## Zn2AlTaN4 (Pna21)
hybrid DFT (HSE06) results
computed energy band gap: 4.05 eV

## K3Na2AlGe2S8 (P1)
hybrid DFT (HSE06) results
computed energy band gap: 3.85 eV

## MgZrSb2O8 (Immm)
DD-r²SCANH with spin-orbit coupling results
computed energy band gap: 4.75 eV

## Mg3Zn3Mn2Mo7ON14 (P3m1)
DFT (r2SCAN) results
computed energy band gap: 0.00 eV

## realgar (As4S4) (P21/c)
r²SCAN+rVV10 results
computed energy band gap: 2.01 eV
expt.: band gap 2.5 eV (realgar)

## LiAlO2 (Ia-3d)
hybrid DFT (HSE06) results
computed energy band gap: 6.08 eV

## Mg16Cr3S19 (R-3m)
hybrid DFT (HSE06) results
computed energy band gap: 1.23 eV

## Ca4SbBr5 (I41/amd)
DD-r²SCANH with spin-orbit coupling results
computed energy band gap: 3.48 eV

## LiTa2AsTe2 (P63/mmc)
hybrid DFT (HSE06) results
computed energy band gap: 0.00 eV

## MgCd2Te3 (Cc)
DD-r²SCANH with spin-orbit coupling results
computed energy band gap: 2.32 eV

## Li3MgZrNb3W4O24 (R3)
DFT (r2SCAN) results
computed energy band gap: 3.55 eV

## InF2 (Fm-3m)
r²SCAN+rVV10 results
computed energy band gap: 0.00 eV

## Ca3V2O8 (P21/c)
hybrid DFT (HSE06) results
computed energy band gap: 5.31 eV
expt.: Ca3V2O8 (R3c): optical gap 3.5 eV (fundamental absorption boundary, optical absorption)

## P (Cmcm), no spin
HSEsol results
computed energy band gap: 1.92 eV
expt.: P (black, Cmce): band gap 0.34 eV (298 K, thermal gap)

## BaGaON (Pbca)
hybrid DFT (HSE06) results
computed energy band gap: 3.47 eV

## Bi3S4Cl (C2/m)
DFT (r2SCAN) results
computed energy band gap: 1.68 eV

## Cd2PI (I-42d)
an optimally tuned hybrid with spin-orbit coupling results
computed energy band gap: 2.17 eV

## MgAl2SiP4 (I-42m)
hybrid DFT (HSE06) results
computed energy band gap: 2.17 eV

## BaY2Te3 (P-3m1)
r²SCAN+rVV10 results
computed energy band gap: 0.00 eV

## ScMg9N2 (R3m)
DFT-PBEsol results
computed energy band gap: 0.00 eV

## zinc-blende ScN
hybrid DFT (HSE06) results
computed energy band gap: 3.63 eV
expt.: ScN (Fm-3m): band gap 0.9 eV

## HgS (Pnma)
hybrid DFT (HSE06) results
computed energy band gap: 2.38 eV
expt.: HgS (α (cinnabar, hexagonal), P3121): band gap 2.0 eV

## ZnGeTeO6 (P42nm)
DD-r²SCANH with spin-orbit coupling results
computed energy band gap: 3.70 eV

## PbSiO3 (Pm-3m)
r²SCANh results
computed energy band gap: 2.98 eV